Simulation summary

Ca₂NiPtO₆ (calcium nickel platinum oxide) (P2₁/c), at 600 K by r²SCAN+U -> third-order force as a percentage of the second-order force for classical thermal displacements 27, percentage of the inverse lifetime of heat-carrying phonons due to four-phonon collisions 15, coherence contribution to lattice thermal conductivity in percent 27